First-principles data

formula & space group & measured & method & result \\
\hline
sodium yttrium bromide & P2$_{1}$/c & - & r2SCAN meta-GGA & high-frequency relative permittivity 3.08 \\
lithium aluminum disulfide & Pna2$_{1}$ & - & r2SCAN meta-GGA & high-frequency relative permittivity 4.01 \\
RbPb2F5 & Immm & - & HSE06 hybrid DFT & high-frequency relative permittivity 2.72; min. optical phonon freq. -13 1/cm; maximum vibrational wavenumber 443 1/cm \\
SnLu$_{2}$K$_{2}$O$_{6}$ & Cmcm & - & r2SCAN meta-GGA & high-frequency relative permittivity 3.22; lowest optical phonon frequency ω$_{opt}$(Γ) 30 1/cm; top of the phonon spectrum at Γ with the LO–TO correction applied 569 1/cm \\
Cd$_{2}$SrAs$_{2}$ & P$\bar{3}$m1 & - & r2SCAN meta-GGA & high-frequency relative permittivity 11.24 \\
LaTiTaO6 & Cm & - & r2SCAN meta-GGA & high-frequency relative permittivity 4.41 \\
potassium pentafluorodistannate(II) & P3 & - & r2SCAN meta-GGA & high-frequency relative permittivity 2.95; lowest optical phonon frequency ω$_{opt}$(Γ) 31 1/cm; top of the phonon spectrum at Γ with the LO–TO correction applied 534 1/cm \\
In$_{2}$Ca$_{3}$Si$_{3}$O$_{12}$ & Ia$\bar{3}$d & - & r2SCAN meta-GGA & high-frequency relative permittivity 3.23; lowest optical phonon frequency ω$_{opt}$(Γ) 96 1/cm; top of the phonon spectrum at Γ with the LO–TO correction applied 984 1/cm \\
KAcO2 & R-3m & - & r2SCAN meta-GGA & high-frequency relative permittivity 3.37; min. optical phonon freq. 80 1/cm; top of the phonon spectrum at Γ with the LO–TO correction applied 462 1/cm; K vibrational wavenumber (in phase with its own images) 118 1/cm \\
PdAsP & C2 & - & r2SCAN meta-GGA & high-frequency relative permittivity 20.55 \\
Li$_{2}$CsSb & Fm$\bar{3}$m & - & HSE06 hybrid DFT & high-frequency relative permittivity 8.22; lowest optical phonon frequency ω$_{opt}$(Γ) 60 1/cm; top of the phonon spectrum at Γ with the LO–TO correction applied 224 1/cm \\
Ba$_{2}$B$_{3}$S$_{6}$Br & P$\bar{6}$ & - & HSE06 hybrid DFT & high-frequency relative permittivity 3.40; lowest optical phonon frequency ω$_{opt}$(Γ) 42 1/cm; top of the phonon spectrum at Γ with the LO–TO correction applied 974 1/cm \\
CaNaHF$_{2}$ & R$\bar{3}$m & - & r2SCAN meta-GGA & high-frequency relative permittivity 2.35; min. optical phonon freq. 97 1/cm; top of the phonon spectrum at Γ with the LO–TO correction applied 916 1/cm; Na vibrational wavenumber (in phase with its own images) 194 1/cm \\
thallium(I) triiodide & C2/m & - & r2SCAN meta-GGA & high-frequency relative permittivity 9.15 \\
Ti$_{2}$Nd$_{2}$O$_{5}$Se$_{2}$ & C2/m & - & r2SCAN meta-GGA & high-frequency relative permittivity 5.16; min. optical phonon freq. -5 1/cm; top of the phonon spectrum at Γ with the LO–TO correction applied 921 1/cm; largest principal refractive index 2.41; maximum principal value of the titanium Born effective charge tensor 5.95 e \\
V$_{2}$Te$_{4}$O$_{13}$ & P2$_{1}$/c & - & r2SCAN meta-GGA & high-frequency relative permittivity 4.68 \\
Ga$_{2}$Sr$_{3}$N$_{4}$ & Pnna & - & r2SCAN meta-GGA & high-frequency relative permittivity 5.54; lowest optical phonon frequency ω$_{opt}$(Γ) 35 1/cm; top of the phonon spectrum at Γ with the LO–TO correction applied 647 1/cm \\
anti-Ruddlesden-Popper Ca$_{4}$P$_{2}$O & - & - & r2SCAN meta-GGA & high-frequency relative permittivity 6.50 \\
VLiK$_{2}$O$_{4}$ & I$\bar{4}$ & - & r2SCAN meta-GGA & high-frequency relative permittivity 2.82; min. optical phonon freq. 86 1/cm; top of the phonon spectrum at Γ with the LO–TO correction applied 898 1/cm; polar coupling factor 1/ε(∞) − 1/ε(0) 0.242 \\
BeLiBr$_{3}$ & C222$_{1}$ & - & r2SCAN meta-GGA & high-frequency relative permittivity 2.96 \\
antimony sulfide iodide & P3m1 & SbSI (phase not stated): electronic permittivity = 10 (along c, 295 K) & r2SCAN meta-GGA & high-frequency relative permittivity 10.07 \\
potassium tetrabromoplatinate & P4/mmm & - & r2SCAN meta-GGA & high-frequency relative permittivity 3.03 \\
NaAl(SO4)2 & P-4 & - & r2SCAN meta-GGA & high-frequency relative permittivity 2.13; min. optical phonon freq. 53 1/cm; top of the phonon spectrum at Γ with the LO–TO correction applied 1330 1/cm; polar coupling factor 1/ε(∞) − 1/ε(0) 0.258 \\
AlTlCs$_{2}$F$_{6}$ & Fm$\bar{3}$m & - & r2SCAN meta-GGA & high-frequency relative permittivity 2.48; lowest optical phonon frequency ω$_{opt}$(Γ) 62 1/cm; top of the phonon spectrum at Γ with the LO–TO correction applied 615 1/cm \\